First-principles data

According to r2SCAN+D3(BJ)-ATM, the neutral Pd vacancy (V_Pd) (4-fold site) in tetragonal Ge4Pd3RhY2 [P-4m2, no. 115] (40-atom cell) has a density of states within about 0.4 eV of the Fermi energy of 0.472 states/eV per atom. According to HSE06 hybrid DFT, Ti2Nb2CN3 [P4mm] has a density of states within about 0.4 eV of the Fermi energy of 0.352 states/eV per atom. At the DFT-LDA level, NiAg2Cu5 [Pmmm] shows a density of states within about 0.4 eV of the Fermi energy of 0.448 states/eV per atom. At the r2SCAN meta-GGA level, a substitutional Zn impurity at the Mo site (Zn_Mo) in beta-molybdenum diboride [R-3m, no. 166] (1 in 8) shows a density of states within about 0.4 eV of the Fermi energy of 0.226 states/eV per atom.